{"formula": "Zr2F7", "sg": "P2_1/m, #11", "xc": "PBE", "maximum on-site magnetic moment [Bohr magnetons]": 0.31, "μ0M [T]": 0.00, "lowest energy among non-FM spin configurations, referenced to FM [meV per magnetic atom]": -5}
{"formula": "RbFePdF6", "sg": "Pmmm, #47", "xc": "r2SCAN+U", "maximum on-site magnetic moment [Bohr magnetons]": 4.01, "μ0M [T]": 0.00, "lowest energy among non-FM spin configurations, referenced to FM [meV per magnetic atom]": -89}
{"formula": "Li2AlRhS4", "sg": "P2/c, #13", "xc": "r2SCAN", "ρ_calc [g/cm3]": 3.57, "decomposition energy ΔEd (compound minus competing phases) [meV per atom]": 36, "E_coh [eV per atom]": 4.19}
{"formula": "YNb2Si2", "sg": "P4/mbm", "xc": "r2SCAN", "E_f [eV per atom]": -0.59}